DFT results

formula; case; theory; remark; result
H atom elimination from NHCl upon gas-phase electron capture to leave the NCl⁻ anion; -; ωB97M-V//ωB97X-D3(BJ); not checked against measurements; thermochemical threshold energy at 0 K 2.63 eV
amorphous Al2O3 with 7.2×10¹⁴ OH/cm²; "reaction [C5H7O2]* + MoO2Cl2 → Cl* + [C5H7O2]MoO2Cl* at a full inhibitor layer of acetylacetone (enol) (bound by Hacac + OH* → C5H7O2* + H2O; 3.6 per nm²), less one molecule per cell,, lateral cell area 1.11 nm², under 10 Pa of gas"; transition-state theory on optB88-vdW//r2SCAN+rVV10; "not checked against measurements; a surface atom is drawn up, over an unknown barrier; from a constrained structure, not a true saddle; one patch of a glass that a learned potential made; the slab has a lower form; the top may be a constrained point on the way into the layer; with estimated vibrations"; log10 of the rate constant of the reaction from the adsorbed state in s⁻¹ (400 °C) 7.6
gas-phase reaction MoEt5 → MoEt4 + Et; -; a collision-limit estimate on r2SCAN-D4//PBE0-D3(BJ); "not checked against measurements; at the collision or kT/h limit"; log10 of an upper bound on the high-pressure rate constant in s⁻¹ (400 °C) 13.1
V_C near the interface of 4H-SiC with SiO2 on both polar c-plane faces; 4H-SiC(0001)/SiO2, Si face, interface 1, 3.8 Å inside the SiC, site coordination 4 Si; HSE; "one site in one model; this method missed its lab check"; "transition level above valence band of 4H-SiC (+2/+1) 1.39 eV; transition level below conduction band of 4H-SiC (+2/+1) 1.74 eV; transition level above valence band of amorphous SiO2 (+2/+1) 3.51 eV; transition level below conduction band of amorphous SiO2 (+2/+1) 3.96 eV; transition level above valence band of 4H-SiC (+1/0) 1.59 eV; transition level below conduction band of 4H-SiC (+1/0) 1.54 eV"
O(2×2)/Ru(0001) surface with hcp-site O at 1/4 ML coverage; "surface Ru atom (bonded to O and 9 Ru, and to Cl of the adsorbate; 1.1 Å below the adsorbate-free surface's top heavy atom; one of 2 alike) beside intact adsorbed ZrCl4, surface coverage 0.99 nm⁻²"; r2SCAN+rVV10; -; "bond length Ru-O 2.01 Å; shortest bond length Ru-Ru 2.57 Å; longest bond length Ru-Ru 2.86 Å; bond length Ru-Cl (to the adsorbate) 2.69 Å"
adsorbate-free Ag(111) surface; ordered monolayer of the phosphonic acid C10H6F17O3P (R-PO(OH)2 → RPO3H* + ½ H2, R = 1H,1H,2H,2H-perfluorodecyl), 1-molecule cell, 2.78 molecules/nm²; r2SCAN+rVV10 on rev-vdW-DF2 geometries; "this kind of calculation missed its lab check; such changes were mostly too negative"; change in work function on coating 0.95 eV
Cl-terminated Si(001)-(2×1); reaction SiH3(g) + Cl* → SiH3Cl(g) (abstraction by a radical) at a surface Ge atom next to Si, 2.36 nm² supercell; HSE06-D3(BJ)//r2SCAN+rVV10 with a CCSD(T) cluster correction; "r2SCAN+rVV10 missed its lab check on barriers; no saddle was found"; overall barrier (largest rise from any state to a later one, desorption included) 0.30 eV
amorphous ternary oxide containing indium and gallium in a mole ratio of 1 to 1; "O atom (bonded to 2 In and 1 Ga; 3.19 Å from the defect) at an O vacancy (charge +2; the missing O was bonded to 2 In and 1 Ga; nearest metals In at 2.2 Å, In at 2.2 Å, Ga at 2.3 Å, Ga at 3.5 Å and Ga at 3.5 Å)"; r²SCAN; "not checked against measurements; a learned potential made the glass; without the cell's charged background, about 0.2 eV higher per unit of positive charge; with the core hole its sign may differ"; "initial-state O 1s binding-energy shift (relative to its element's mean in the defect-free film) 0.21 eV; initial-state O 1s binding-energy shift (relative to the same atom without the defect) 0.20 eV"
Si4O5N2 (amorphous); one N2 molecule, site of lowest insertion energy in one supercell, nearest atom of the unperturbed glass 2.83 Å from its center, tightest contact N–O 2.75 Å, thermal motion neglected; r2SCAN+rVV10; a learned potential made the glass; "Bader charge of the molecule -0.02 e; bond length in the molecule 1.112 Å; largest displacement of an atom of the glass 0.09 Å; strain energy of the glass 0.03 eV"
gas-phase reaction TiH(NEtMe)3 → Ti(NEtMe)2 + HNEtMe; -; PBE0-D3(BJ); "not checked against measurements; the saddle lies below the separated products; the products need a change of spin"; "activation enthalpy at 298 K (one step) 195.0 kJ/mol; activation entropy at 298 K and 1 bar (one step) 8 J/(mol K)"
2L MoS2 (R-type, AbA BcB → AbA CaC sliding); under 2 GPa of vertical compressive stress, atomic planes lettered upward, capitals mark anions; rev-vdW-DF2; not checked against measurements; "lattice constant (fixed at the lone layer's) 3.163 Å; change in the electrostatic potential step (vacuum above minus below) 182.2 mV; switchable 2D polarization (half the magnitude of the change in the vertical dipole per area) 0.807 pC/m; 2D elastic constant C11 of one layer 137.9 N/m; 2D elastic constant C12 of one layer 32.2 N/m"
oxygen vacancy, amorphous InGaZnO4, 270 K/ps cooling; simulation cell of 168 atoms, sample ID 6; HSE; "a learned potential made the glass; not checked against measurements; the RPA puts such levels lower in energy"; transition level below conduction band (+2/0, between each charge's most stable site) -0.18 eV